First-principles data

Sb-doped Σ19 (116)[11̄0] symmetric tilt grain boundary in bcc Mo, one segregated atom for every 0.61 nm² of boundary by DFT (r2SCAN) (remark: not checked against measurements) => free-surface segregation energy, ΔE_seg^FS, relative to substitutional solute in bulk Mo, with the solute where cleavage leaves it (negative = segregation favored) -2.63 eV